DFT results

According to r²SCAN+rVV10//rev-vdW-DF2, the reaction O2* → 2 O* on Rh(211) precovered with 1.7 (Cp) per nm² (1.78 nm² cell) (remark: the same calculation in rev-vdW-DF2 missed its lab check on clean surfaces' barriers; the search may have missed a lower arrangement of the layer; the slab's lower magnetic state isn't used) has a reverse activation energy relative to the separately adsorbed products of 2.87 eV.
According to optB88-vdW//rev-vdW-DF2, the reaction of adsorbed Si2H6 with adsorbed F to give adsorbed SiH3SiH2 and adsorbed HF on Ru(0001) pre-covered with 11.8 F atoms per nm² (1.02 nm² cell) (remark: the same calculation in rev-vdW-DF2 missed its lab check on clean surfaces' barriers; an adsorbed state may be short-lived; only an estimate, as no saddle converged) has a reverse activation energy relative to the separately adsorbed products of 2.06 eV.
At the r²SCAN+rVV10//rev-vdW-DF2 level, the dissociation of adsorbed MoOCl4 into adsorbed MoCl4 and O on Cl-precovered Mo(321) (7.2 Cl atoms per nm²) (1.11 nm² cell) (remark: the same calculation in rev-vdW-DF2 missed its lab check on clean surfaces' barriers; the layer rearranges into a higher form than its reference, and a lower one may exist; an adsorbed state may be short-lived; it may split as it lands; further bonds break past the saddle) shows a reverse activation energy relative to the separately adsorbed products of 1.62 eV.
According to rev-vdW-DF2, CH4* scission to CH3* + H* on Si-terminated NbSi2 (10-12) precovered by 7.8 CH3 nm⁻² (1.53 nm² cell) (remark: this method missed its lab check on clean surfaces' barriers; the surface itself rearranges; the layer rearranges into a higher form than its reference, and a lower one may exist; may include a further rebuilding of the surface) has a reverse activation energy relative to the separately adsorbed products of 0.79 eV.
According to optB88-vdW//rev-vdW-DF2, SiH2I2* → SiHI2* + H* on Si-terminated IrSi(011) (b < a < c) with 5.1 F nm⁻² preadsorbed (1.57 nm² cell) (remark: the same calculation in rev-vdW-DF2 missed its lab check on clean surfaces' barriers; the saddle is mainly another motion than the bond's breaking) has a reverse activation energy relative to the separately adsorbed products of 1.60 eV.
According to r²SCAN+rVV10//rev-vdW-DF2, the reaction SiH2I2* → SiH2I* + I* on Si-terminated tetragonal MoSi2(112) precovered with 1.8 C6H6 per nm² (1.65 nm² cell) (remark: the same calculation in rev-vdW-DF2 missed its lab check on clean surfaces' barriers; an adsorbed state may be short-lived) has a reverse activation energy relative to the separately adsorbed products of 1.59 eV.
According to RPBE//rev-vdW-DF2, the reaction Si3H8* → SiH3SiH2SiH2* + H* on Si-terminated Mo3Si(110) precovered with 3.7 N(CH3)2 per nm² (1.35 nm² cell) (remark: the layer rearranges into a higher form than its reference, and a lower one may exist; the search may have missed a lower arrangement of the layer) has a reverse activation energy relative to the separately adsorbed products of 0.48 eV, an ETS − E(gas-phase reactant) of 0.15 eV and a difference in gas-referenced transition-state energy between the covered and clean surfaces (covered − clean) of 0.93 eV.
At the RPBE//rev-vdW-DF2 level, SiH3Cl* → SiH2Cl* + H* on Ni/Si-terminated NiSi(111) with 8.6 preadsorbed CO per nm² (1.16 nm² cell) (remark: the surface itself rearranges; the layer rearranges into a higher form than its reference, and a lower one may exist) shows a reverse activation energy relative to the separately adsorbed products of 1.59 eV.
At the rev-vdW-DF2 level, the reaction Si3H8* → SiH3SiH2SiH2* + H* on Si-terminated CoSi2(111) precovered with 2.7 Me-amd per nm² (1.49 nm² cell, Me-amd: N,N'-dimethylacetamidinate) (remark: this method missed its lab check on clean surfaces' barriers; the layer rearranges into a lower form than its reference; the layer has a lower arrangement that the search missed) shows a reverse activation energy relative to the separately adsorbed products of 1.58 eV.
According to RPBE//rev-vdW-DF2, Si2Cl6* dissociation to 2 SiCl3* on the Si termination of NiSi2(111), precovered with 15.6 Ni per nm² (1.15 nm² cell) (remark: only an estimate, as no saddle converged; further bonds break past the saddle; the top lies below the separated reactants or products) has a reverse activation energy relative to the separately adsorbed products of 2.07 eV and an ETS − E(gas-phase reactant) of 0.42 eV.